Relaxed structures from a DFT study of the reaction Me* + H* → CH4 (ligand's removal by adsorbed hydrogen; following CH4 → Me* + H*) on bare Ta(110)

They can include metastable forms and reference structures, such as a clean host or a free molecule. Learned potentials proposed many of the starting structures, and made any amorphous part.

A slab (CH4Ta64), relaxed in r2SCAN+rVV10 with the first 32 atoms held:
69
Lattice="11.4097 0 0 -3.8032 10.7572 0 0 0 22.5" pbc="T T F"
Ta 0.951 1.345 6
Ta 3.803 1.345 6
Ta 6.656 1.345 6
Ta 9.508 1.345 6
Ta 0 4.034 6
Ta 2.852 4.034 6
Ta 5.705 4.034 6
Ta 8.557 4.034 6
Ta -0.951 6.723 6
Ta 1.902 6.723 6
Ta 4.754 6.723 6
Ta 7.606 6.723 6
Ta -1.902 9.412 6
Ta 0.951 9.412 6
Ta 3.803 9.412 6
Ta 6.656 9.412 6
Ta 0 0 8.329
Ta 2.852 0 8.329
Ta 5.705 0 8.329
Ta 8.557 0 8.329
Ta -0.951 2.689 8.329
Ta 1.902 2.689 8.329
Ta 4.754 2.689 8.329
Ta 7.606 2.689 8.329
Ta -1.902 5.379 8.329
Ta 0.951 5.379 8.329
Ta 3.803 5.379 8.329
Ta 6.656 5.379 8.329
Ta -2.852 8.068 8.329
Ta 0 8.068 8.329
Ta 2.852 8.068 8.329
Ta 5.705 8.068 8.329
Ta 0.945 1.348 10.638
Ta 3.797 1.347 10.65
Ta 6.663 1.335 10.648
Ta 9.513 1.342 10.641
Ta -0.005 4.037 10.645
Ta 8.563 4.035 10.646
Ta -0.962 6.731 10.649
Ta 4.759 6.724 10.641
Ta 7.605 6.726 10.647
Ta -1.913 9.421 10.648
Ta 0.942 9.415 10.647
Ta 3.804 9.403 10.639
Ta 6.652 9.414 10.646
Ta 2.85 4.035 10.683
Ta 5.71 4.031 10.653
Ta 1.903 6.725 10.659
Ta 0.003 0.021 12.884
Ta 2.83 0.035 12.893
Ta 4.817 2.625 12.863
Ta -0.953 2.701 12.868
Ta 1.894 2.71 12.943
Ta 7.64 2.682 12.885
Ta 3.848 5.335 12.922
Ta 0.946 5.41 12.946
Ta 6.676 5.376 12.889
Ta 9.494 5.394 12.892
Ta 5.687 8.044 12.882
Ta -0.049 8.092 12.882
Ta 2.832 8.058 12.912
Ta 8.514 8.094 12.895
Ta 1.909 10.729 12.886
Ta 4.752 10.736 12.874
H 1.33 7.134 13.967
C 2.345 4.429 14.626
H 2.297 3.414 15.088
H 3.299 4.823 15.058
H 1.562 4.996 15.174

A slab (CH4Ta64), relaxed in r2SCAN+rVV10 with the first 32 atoms held:
69
Lattice="11.4097 0 0 -3.8032 10.7572 0 0 0 22.5" pbc="T T F"
Ta 0.951 1.345 6
Ta 3.803 1.345 6
Ta 6.656 1.345 6
Ta 9.508 1.345 6
Ta 0 4.034 6
Ta 2.852 4.034 6
Ta 5.705 4.034 6
Ta 8.557 4.034 6
Ta -0.951 6.723 6
Ta 1.902 6.723 6
Ta 4.754 6.723 6
Ta 7.606 6.723 6
Ta -1.902 9.412 6
Ta 0.951 9.412 6
Ta 3.803 9.412 6
Ta 6.656 9.412 6
Ta 0 0 8.329
Ta 2.852 0 8.329
Ta 5.705 0 8.329
Ta 8.557 0 8.329
Ta -0.951 2.689 8.329
Ta 1.902 2.689 8.329
Ta 4.754 2.689 8.329
Ta 7.606 2.689 8.329
Ta -1.902 5.379 8.329
Ta 0.951 5.379 8.329
Ta 3.803 5.379 8.329
Ta 6.656 5.379 8.329
Ta -2.852 8.068 8.329
Ta 0 8.068 8.329
Ta 2.852 8.068 8.329
Ta 5.705 8.068 8.329
Ta 3.808 1.343 10.65
Ta 6.665 1.34 10.638
Ta 9.508 1.345 10.644
Ta 0.943 1.354 10.644
Ta 2.852 4.036 10.647
Ta 5.71 4.03 10.65
Ta 8.553 4.034 10.644
Ta -0.958 6.73 10.648
Ta 1.897 6.725 10.65
Ta 4.754 6.721 10.647
Ta 0.955 9.409 10.644
Ta 3.801 9.409 10.647
Ta 6.646 9.416 10.645
Ta -0.004 4.044 10.676
Ta 7.596 6.728 10.65
Ta -1.91 9.418 10.655
Ta 2.855 0.008 12.894
Ta 8.562 0.004 12.88
Ta 11.394 0.025 12.883
Ta 1.953 2.648 12.853
Ta -0.945 2.721 12.942
Ta 4.794 2.669 12.898
Ta 7.604 2.686 12.872
Ta 3.814 5.356 12.88
Ta 6.661 5.388 12.901
Ta 9.482 5.401 12.91
Ta 2.823 8.032 12.921
Ta -0.063 8.112 12.857
Ta 5.684 8.085 12.887
Ta 8.501 8.076 12.9
Ta 1.914 10.747 12.879
Ta 0.947 5.401 12.989
H 2.45 6.322 13.994
C -0.577 4.437 14.651
H -0.623 3.409 15.087
H 0.37 4.817 15.107
H -1.367 4.987 15.196

A slab (CH4Ta64), relaxed in r2SCAN+rVV10 with the first 32 atoms held:
69
Lattice="11.4097 0 0 -3.8032 10.7572 0 0 0 22.5" pbc="T T F"
Ta 0.951 1.345 6
Ta 3.803 1.345 6
Ta 6.656 1.345 6
Ta 9.508 1.345 6
Ta 0 4.034 6
Ta 2.852 4.034 6
Ta 5.705 4.034 6
Ta 8.557 4.034 6
Ta -0.951 6.723 6
Ta 1.902 6.723 6
Ta 4.754 6.723 6
Ta 7.606 6.723 6
Ta -1.902 9.412 6
Ta 0.951 9.412 6
Ta 3.803 9.412 6
Ta 6.656 9.412 6
Ta 0 0 8.329
Ta 2.852 0 8.329
Ta 5.705 0 8.329
Ta 8.557 0 8.329
Ta -0.951 2.689 8.329
Ta 1.902 2.689 8.329
Ta 4.754 2.689 8.329
Ta 7.606 2.689 8.329
Ta -1.902 5.379 8.329
Ta 0.951 5.379 8.329
Ta 3.803 5.379 8.329
Ta 6.656 5.379 8.329
Ta -2.852 8.068 8.329
Ta 0 8.068 8.329
Ta 2.852 8.068 8.329
Ta 5.705 8.068 8.329
Ta 6.649 1.341 10.649
Ta 9.498 1.351 10.636
Ta 0.005 4.035 10.646
Ta 2.863 4.029 10.649
Ta 5.712 4.028 10.644
Ta 8.559 4.034 10.644
Ta 1.914 6.72 10.646
Ta 4.765 6.714 10.648
Ta 7.615 6.717 10.647
Ta 0.944 9.416 10.647
Ta 3.8 9.408 10.641
Ta 6.65 9.414 10.649
Ta 0.948 1.348 10.65
Ta 3.805 1.344 10.651
Ta -0.948 6.727 10.674
Ta -1.902 9.412 10.654
Ta 2.804 0.024 12.883
Ta 8.551 0.006 12.871
Ta 11.37 0.02 12.891
Ta -0.948 2.686 12.865
Ta 1.916 2.706 12.894
Ta 4.781 2.668 12.889
Ta 7.604 2.699 12.879
Ta 3.841 5.343 12.901
Ta -1.878 5.406 12.941
Ta 0.994 5.355 12.909
Ta 6.687 5.368 12.888
Ta 2.898 8.032 12.864
Ta 5.703 8.06 12.896
Ta 8.499 8.103 12.862
Ta 1.856 10.716 12.921
Ta -0.008 8.089 12.965
H 1.518 8.979 13.98
C -0.366 6.321 14.637
H -1.313 5.924 15.078
H -0.326 7.342 15.091
H 0.423 5.766 15.181

A slab (CH4Ta64), relaxed in r2SCAN+rVV10 with the first 32 atoms held:
69
Lattice="11.4097 0 0 -3.8032 10.7572 0 0 0 22.5" pbc="T T F"
Ta 0.951 1.345 6
Ta 3.803 1.345 6
Ta 6.656 1.345 6
Ta 9.508 1.345 6
Ta 0 4.034 6
Ta 2.852 4.034 6
Ta 5.705 4.034 6
Ta 8.557 4.034 6
Ta -0.951 6.723 6
Ta 1.902 6.723 6
Ta 4.754 6.723 6
Ta 7.606 6.723 6
Ta -1.902 9.412 6
Ta 0.951 9.412 6
Ta 3.803 9.412 6
Ta 6.656 9.412 6
Ta 0 0 8.329
Ta 2.852 0 8.329
Ta 5.705 0 8.329
Ta 8.557 0 8.329
Ta -0.951 2.689 8.329
Ta 1.902 2.689 8.329
Ta 4.754 2.689 8.329
Ta 7.606 2.689 8.329
Ta -1.902 5.379 8.329
Ta 0.951 5.379 8.329
Ta 3.803 5.379 8.329
Ta 6.656 5.379 8.329
Ta -2.852 8.068 8.329
Ta 0 8.068 8.329
Ta 2.852 8.068 8.329
Ta 5.705 8.068 8.329
Ta 3.802 1.35 10.641
Ta 6.646 1.342 10.639
Ta 9.496 1.348 10.648
Ta -0.002 4.039 10.646
Ta 2.855 4.034 10.646
Ta 5.707 4.031 10.647
Ta 8.554 4.038 10.642
Ta -0.946 6.721 10.644
Ta 1.912 6.716 10.649
Ta 4.766 6.715 10.647
Ta 7.612 6.719 10.637
Ta 3.809 9.405 10.648
Ta 0.946 1.348 10.651
Ta -1.9 9.41 10.683
Ta 0.952 9.415 10.659
Ta 6.66 9.407 10.65
Ta 2.798 0.028 12.923
Ta 11.328 0.038 12.863
Ta 1.894 2.707 12.887
Ta 4.737 2.664 12.882
Ta 7.587 2.68 12.871
Ta 10.442 2.718 12.886
Ta 3.842 5.347 12.895
Ta -1.885 5.38 12.869
Ta 0.97 5.368 12.891
Ta 6.677 5.388 12.885
Ta 2.892 8.031 12.881
Ta -2.832 8.067 12.941
Ta 0.03 8.072 12.945
Ta 5.744 8.056 12.891
Ta 1.898 10.731 12.912
Ta 4.727 10.756 12.887
H 1.528 9.01 13.968
C -1.36 9.063 14.624
H -2.305 8.683 15.083
H -1.307 10.096 15.053
H -0.569 8.515 15.178

A slab (CH4Ta64), relaxed in r2SCAN+rVV10 with the first 32 atoms held:
69
Lattice="11.4097 0 0 -3.8032 10.7572 0 0 0 25" pbc="T T F"
Ta 0.951 1.345 6
Ta 3.803 1.345 6
Ta 6.656 1.345 6
Ta 9.508 1.345 6
Ta 0 4.034 6
Ta 2.852 4.034 6
Ta 5.705 4.034 6
Ta 8.557 4.034 6
Ta -0.951 6.723 6
Ta 1.902 6.723 6
Ta 4.754 6.723 6
Ta 7.606 6.723 6
Ta -1.902 9.412 6
Ta 0.951 9.412 6
Ta 3.803 9.412 6
Ta 6.656 9.412 6
Ta 0 0 8.329
Ta 2.852 0 8.329
Ta 5.705 0 8.329
Ta 8.557 0 8.329
Ta -0.951 2.689 8.329
Ta 1.902 2.689 8.329
Ta 4.754 2.689 8.329
Ta 7.606 2.689 8.329
Ta -1.902 5.379 8.329
Ta 0.951 5.379 8.329
Ta 3.803 5.379 8.329
Ta 6.656 5.379 8.329
Ta -2.852 8.068 8.329
Ta 0 8.068 8.329
Ta 2.852 8.068 8.329
Ta 5.705 8.068 8.329
Ta 3.802 1.35 10.64
Ta 6.646 1.342 10.639
Ta 9.496 1.349 10.648
Ta -0.001 4.039 10.645
Ta 2.855 4.034 10.646
Ta 5.707 4.031 10.647
Ta 8.554 4.038 10.641
Ta -0.946 6.72 10.644
Ta 1.912 6.716 10.65
Ta 4.766 6.715 10.647
Ta 7.612 6.719 10.637
Ta 3.809 9.405 10.648
Ta 6.66 9.407 10.65
Ta 0.946 1.348 10.651
Ta -1.9 9.411 10.683
Ta 0.952 9.415 10.659
Ta 2.797 0.029 12.922
Ta 11.328 0.038 12.862
Ta 1.894 2.707 12.887
Ta 4.736 2.664 12.883
Ta 7.587 2.68 12.872
Ta 10.442 2.719 12.887
Ta 3.844 5.347 12.895
Ta -1.886 5.38 12.868
Ta 0.969 5.369 12.891
Ta 6.676 5.389 12.885
Ta 2.891 8.03 12.882
Ta -2.832 8.068 12.942
Ta 0.03 8.072 12.944
Ta 5.744 8.056 12.892
Ta 1.9 10.731 12.912
Ta 4.726 10.756 12.887
H 1.528 9.01 13.968
C -1.359 9.063 14.623
H -2.303 8.685 15.084
H -1.302 10.096 15.053
H -0.567 8.514 15.175
